DFT results

Pd5Te (C2/m)
functional: vdW-DF3-opt2
theoretical E$_{gap}$: 0.0 eV
experiment: Pd5Te (phase not stated): band gap 0 eV (a metal, no gap)

Mg$_{4}$PdZn$_{2}$, (0001) thin film, ca. 7 Å thick, in the ordered crystal's own setting, outermost Mg sites occupied by Li
functional: r2SCAN
theoretical E$_{gap}$: 0.0 eV

hexagonal BaCaNi$_{4}$Ge$_{2}$(11$\bar{2}$0) surface (P$\bar{6}$m2), film 4.1 angstroms in thickness
functional: PBEsol
theoretical E$_{gap}$: 0.0 eV

monoclinic RuCo$_{2}$Ni$_{2}$Al$_{5}$ (Cm)
functional: MACE-MPA-0 (machine-learned potential)
remark: without LO-TO splitting
ω$_{max}$(Γ): 340 1/cm

ferroelectric LiTaO3 (R3c)
functional: evGW0@r²SCAN
theoretical largest gap near E$_{F}$: 5.865 eV
theoretical energy gap between occupied and unoccupied states: 5.865 eV
experiment: band gap 4.7 eV

monoclinic Ta$_{6}$WC$_{7}$ (C2/m)
functional: r2SCAN
atomic volume: 11 A^3/atom

tetragonal YPd$_{6}$Sb (P4/mmm), lead atom occupying an antimony lattice site, substitution level 1/4
functional: r2SCAN
substitution energy E$_{sub}$: 0.1 eV

Cu4BeZnGe2Se6Te2 (Pm)
functional: PBEsol
atomic volume: 22 A^3/atom

trigonal Sn$_{3}$Ge$_{3}$Se$_{5}$Te (P3m1), lead atom occupying a tin lattice site (site 2 of 3), substitution level 1/9
functional: r2SCAN
substitution energy E$_{sub}$: -0.4 eV

VWRu (P4/nmm), (100) surface, 7.6 Å film
functional: PBEsol
WF: 4.1 eV

monoclinic Na$_{2}$Ga$_{2}$O$_{2}$SSe (Pm), neutral selenium monovacancy, relative to the pure elements, supercell of 32 atoms
functional: HSE06
formation energy: 2.8 eV

tetragonal TiNbC$_{2}$ (P4/mmm)
functional: r2SCAN
theoretical E$_{gap}$: 0.0 eV

orthorhombic Ca$_{2}$AuGa(010) surface (Amm2), film 4.1 angstroms in thickness
functional: HISS
remark: doubtful: it includes the strain energy of another functional's geometry
surface energy σ: 0.7 J/m^2

TaRhAl2 (P4/mmm), (110) surface, 4.1 Å film
functional: r²SCAN+SOC
surface energy σ: 2.0 J/m^2

HfTi2SiC4 (P3m1), (11-20) surface, 5.0 Å film
functional: r2SCAN
EA: 3.3 eV

orthorhombic TiV$_{6}$Mo$_{5}$(010) surface (Cmmm), film 6.5 angstroms in thickness
functional: vdW-DF3-opt2
remark: doubtful: it includes the strain energy of another functional's geometry
surface energy σ: 3.0 J/m^2

Ag$_{2}$TcBr$_{6}$, zinc atom occupying a silver lattice site in a sheet, substitution level 1/8
functional: MS-B86bl
WF: 5.7 eV

rhombohedral Al$_{2}$B$_{3}$P$_{4}$As (R3m), germanium atom occupying a phosphorus lattice site (next to 3 B), substitution level 1/16
functional: r2SCAN
lattice parameter a: 3.485 Å
unit-cell edge length c: 44.23 Å
average nearest-neighbor distance at the 3-coordinate dopant site: 2.146 Å
atomic volume change ΔΩ/Ω$_{0}$: 0.119 %

monoclinic LaLu$_{5}$Nb$_{2}$O$_{14}$ (C2/m)
functional: HSE06
remark: doubtful: the cell and its end members may not have kept one structure
E$_{mix}$ (ref. La$_{3}$NbO$_{7}$ and Lu$_{3}$NbO$_{7}$, both Cmcm): -22.75 meV/atom

triclinic RbC$_{2}$O$_{2}$ (P$\bar{1}$), silicon atom occupying a carbon lattice site, substitution level 1/12
functional: r2SCAN
substitution energy E$_{sub}$: 0.1 eV

tetragonal CrSi (P4/nmm), neutral interstitial carbon, 32-atom supercell, Cr-rich conditions
functional: vdW-DF-cx
remark: doubtful: it includes the strain energy of another functional's geometry
formation energy: 2.1 eV

trigonal K$_{3}$Cl$_{2}$I(11$\bar{2}$0) surface (P$\bar{3}$m1), film 6.9 angstroms in thickness
functional: N12-SX
theoretical minimum vertical band gap: 4.267 eV

rhombohedral BaSrCl$_{4}$ (R$\bar{3}$m), oxygen atom occupying a chlorine lattice site (10-fold site), substitution level 1/16
functional: PBEsol+SOC
total spin moment m$_{s}$ of the cell: 1 μB
maximum atom-resolved spin moment: 0.715 μB
magnitude of the largest atomic orbital magnetic moment: 0.006 μB

tetragonal Ba$_{8}$AgAs$_{5}$ (I$\bar{4}$), germanium atom occupying an arsenic lattice site (site 1 of 2), 10% Ge doping
functional: HSE06
remark: doubtful: differences from other cells or methods may come from unequal k-meshes, smearings or other settings
maximum atom-resolved spin moment: 0.242 μB

monoclinic MgBe$_{2}$S$_{3}$ (Cc)
functional: GW (G₀W₀@PBEsol)
theoretical E$_{gap}$: 4.2 eV

tetragonal Ti$_{5}$Si$_{3}$ (I4/mcm), neutral interstitial boron, 32-atom supercell, Si-rich conditions
functional: PBEsol
formation energy: 0.6 eV

hexagonal TiNi$_{2}$Al (P6$_{3}$/mmc), zinc atom occupying an aluminum lattice site, substitution level 1/8
functional: PBEsol
DOS near E$_{F}$ (about ±0.4 eV): 0.695 states/eV per atom

monoclinic MgCdZnSe$_{3}$ (Cm), neutral antisite selenium on the magnesium sublattice, relative to the pure elements, supercell of 36 atoms
functional: LDA
remark: doubtful: it includes the strain energy of another functional's geometry
formation energy: 3.7 eV

cubic Ti$_{5}$Rh$_{3}$ (Im$\bar{3}$m), neutral antisite rhodium on the titanium sublattice (next to 8 Ti), 32-atom host supercell
functional: r2SCAN
DOS near E$_{F}$ (about ±0.4 eV): 0.972 states/eV per atom

tetragonal CrIr(110) surface (P4/mmm), film 5.6 angstroms in thickness
functional: PET-OMat-S (machine-learned potential)
surface energy σ: 2.9 J/m^2

trigonal La$_{2}$PbI$_{2}$ (P$\bar{3}$m1), 2D sheet, 1-layer slab
functional: r²SCAN+D3(BJ)
average nearest-neighbor distance ⟨d$_{NN}$⟩: 3.275 Å
thickness excluding van der Waals radii: 7.550 Å
lattice parameter a: 4.652 Å

tetragonal TaNb$_{4}$CN$_{4}$ (I4mm), neutral nitrogen monovacancy (site 3 of 4), relative to the pure elements, supercell of 50 atoms
functional: r2SCAN
formation energy: 1.5 eV